DFT results

Task: estimate the ωB97X-D3(BJ) result for the gas-phase reaction Mo(CO)5 + SiF(OH)(OSiH3)2 → MoH(OSiF(OSiH3)2)(CO)5 (second reactant: a molecular model of a silanol beside a fluoride; surface modeled: silica) (remark: the path may end in a higher isomer of the product).
Answer: ΔZPE of reaction -4.7 kJ/mol